## Mg2SnZnO4 (Pm), Ga substituting for Sn, 1 in 4
HSE06 results
substitution energy: -0.17 eV

## La₂Si₂O₇ (lanthanum pyrosilicate) (P1), P substituting for O (PO) (site 1 of 14), on 1 of 28 sublattice sites
r²SCAN+rVV10 results
calculated widest gap near the Fermi level: 2.063 eV
calculated gap between filled and empty levels: 1.207 eV

## HfZr2MoN4 (P3m1), neutral N interstitial, 32-atom cell
optPBE-vdW results
density of states within about 0.4 eV of the Fermi level: 0.355 states/eV per atom

## Sr₄Zn₃Ge (Pmm2)
vdW-DF results
density of states within about 0.4 eV of the Fermi level: 0.737 states/eV per atom

## ordered LaNi₂Sb₀.₅As₁.₅ (P4̄m2), Ga substituting for Sb (GaSb), on 1 of 4 sublattice sites
MACE-MPA-0 (machine-learned potential) results
substitution energy: -0.41 eV

## Ag5In4 (P-1), neutral Ag vacancy (next to 6 Ag and 6 In), 36-atom cell
r2SCAN results
density of states within about 0.4 eV of the Fermi level: 0.328 states/eV per atom

## BeP₂ (beryllium diphosphide) (P4₁2₁2)
MS2 results
remark: doubtful: it includes the strain energy of another functional's geometry
formation energy: -0.42 eV/atom

## MnCo₅ (P4/mmm)
PBEsol results
remark: doubtful
net magnetic moment: 0.92 μB/atom

## V6Te3Se (Amm2)
r²SCAN+D3(BJ) results
formation energy: -0.32 eV/atom

## ordered Ga₀.₅Al₀.₅P₀.₂₅Sb₀.₅As₀.₂₅ (Pmm2)
HSEsol results
calculated band gap: 0.85 eV

## La2Ru2Ir2AsP3 (C2)
MACE-MPA-0 (machine-learned potential) results
volume: 18.0 Å³/atom

## IrCo (R3m), Ru substituting for Co (RuCo) (site 4 of 4), with 25% ruthenium
PBEsol+DMFT results
remark: not the ground state
largest lasting moment of a d shell in the paramagnet: 0.839 μB
largest instantaneous moment of a d shell: 1.655 μB